DFT results

1. K5V2O6(O2)3 (P1): r2SCAN incompressibility 24 GPa
2. AcVO4 (Pnma), (110) surface: r2SCAN+rVV10 (remark: perhaps lowered by a distortion) E_surf 0.93 J m-2